Simulation summary

Crystal & System & Method & Remark & Result \\
\hline
InGaZnO4 with an amorphous structure & O atom (bonded to 2 In and 2 Zn; 2.29 Å from the defect) at an O vacancy (charge +2; the missing O was bonded to 4 Zn; nearest metals Zn at 2.3 Å, Zn at 2.4 Å, Zn at 2.4 Å, Zn at 3.3 Å and Zn at 3.4 Å) & LAK on r2SCAN geometries & such values missed their lab check; a learned potential made the glass & C_Q(¹⁷O) -3.22 MHz \\
a-InGaO (In:Ga = 1:1) & O atom (bonded to 2 In and 1 Ga; 3.27 Å from the defect) at an O vacancy (charge 0; the missing O was bonded to 1 In and 2 Ga; nearest metals In at 1.5 Å, Ga at 1.8 Å, Ga at 2.5 Å, Ga at 3.0 Å and Ga at 3.6 Å) & r2SCAN meta-GGA & such values missed their lab check; a learned potential made the glass & C_Q(¹⁷O) 4.71 MHz; electric field gradient asymmetry parameter 0.51 \\
a-GaZnO (Ga:Zn = 1:5) & O atom (bonded to 2 Ga and 1 Zn; 2.72 Å from the defect) at an O vacancy holding two H (charge 0; as two H on metals; the missing O was bonded to 2 Ga and 1 Zn; nearest metals Ga at 1.8 Å, Zn at 2.0 Å, Ga at 2.8 Å, Zn at 3.2 Å and Zn at 3.3 Å) & HSE06 on r2SCAN geometries & such values missed their lab check; a learned potential made the glass; includes a lasting rearrangement of the glass; the sign means little, as η is near 1 & C_Q(¹⁷O) -5.09 MHz \\
amorphous In-Ga-Zn oxide (In:Ga:Zn = 3:2:1) & O atom (bonded to 3 In and 1 Ga; 3.07 Å from the defect) at an O vacancy holding one H (charge -1; as H on metal; the missing O was bonded to 3 In; nearest metals In at 1.9 Å, In at 2.0 Å, In at 2.4 Å, In at 3.0 Å and Ga at 3.5 Å) & LAK on r2SCAN geometries & such values missed their lab check; a learned potential made the glass; metals trap two of the electrons, and in HSE06 such forms are almost never as stable as charge +1 & C_Q(¹⁷O) 1.45 MHz \\
Ga2O3 with an amorphous structure & O atom (bonded to 4 Ga; 3.60 Å from the defect) at interstitial H (charge -1; as a hydroxyl; nearest metals Ga at 2.4 Å, Ga at 2.5 Å, Ga at 2.7 Å, Ga at 3.3 Å and Ga at 3.3 Å) & r2SCAN meta-GGA & such values missed their lab check; a learned potential made the glass; metals trap two of the electrons; includes a lasting rearrangement of the glass & C_Q(¹⁷O) 3.31 MHz; electric field gradient asymmetry parameter 0.47 \\
a-InGaO (In:Ga = 1:5) & O atom (bonded to 1 In and 3 Ga; 2.77 Å from the defect) at an O vacancy with two H 3.9 and 4.1 Å away (charge 0; as two H on metals; the missing O was bonded to 3 Ga; the metals nearest to the vacant site are Ga at 2.1 Å, Ga at 2.1 Å, Ga at 2.8 Å, Ga at 2.9 Å and Ga at 2.9 Å) & r2SCAN meta-GGA & such values missed their lab check; a learned potential made the glass; includes a lasting rearrangement of the glass & C_Q(¹⁷O) 2.94 MHz; electric field gradient asymmetry parameter 0.38 \\
a-InGaO (In:Ga = 3:1) & O atom (bonded to 3 In and 1 Ga at 2.04 to 2.40 Å), defect-free, quenched sample 5 & LAK on r2SCAN geometries & such values missed their lab check; a learned potential made the glass & C_Q(¹⁷O) -2.35 MHz \\
amorphous In-Ga-Zn oxide (In:Ga:Zn = 2:1:3) & O atom (bonded to 1 In, 1 Ga and 1 Zn at 1.87 to 2.12 Å), defect-free, quenched sample 4 & LAK on r2SCAN geometries & such values missed their lab check; a learned potential made the glass & C_Q(¹⁷O) 5.32 MHz \\
a-GaZnO (Ga:Zn = 1:1) & O atom (bonded to 1 Ga and 3 Zn at 1.84 to 2.10 Å), defect-free, quenched sample 6 & r2SCAN with semicore states & such values missed their lab check; a learned potential made the glass & C_Q(¹⁷O) -1.49 MHz \\
a-InGaO (In:Ga = 1:2) & O atom (bonded to 1 In and 2 Ga; 3.76 Å from the defect) at an O vacancy (charge 0; the missing O was bonded to 1 In and 2 Ga; nearest metals Ga at 1.7 Å, In at 1.8 Å, Ga at 2.4 Å, Ga at 3.4 Å and Ga at 3.4 Å) & LAK on r2SCAN geometries & such values missed their lab check; a learned potential made the glass; it may ionize in a larger cell & C_Q(¹⁷O) 4.95 MHz \\
a-InGaO (In:Ga = 2:1) & O atom (bonded to 2 In and 1 Ga at 1.82 to 2.35 Å), defect-free, quenched sample 8 & LAK on r2SCAN geometries & such values missed their lab check; a learned potential made the glass & C_Q(¹⁷O) -3.54 MHz \\
a-GaZnO (Ga:Zn = 2:1) & O atom (bonded to 2 Ga and 1 Zn; 2.95 Å from the defect) at an O vacancy holding two H (charge 0; as two H on metals; the missing O was bonded to 2 Ga and 1 Zn; nearest metals Ga at 1.7 Å, Ga at 1.9 Å, Zn at 2.0 Å, Zn at 3.0 Å and Ga at 3.1 Å) & LAK on r2SCAN geometries & such values missed their lab check; a learned potential made the glass & C_Q(¹⁷O) 4.99 MHz \\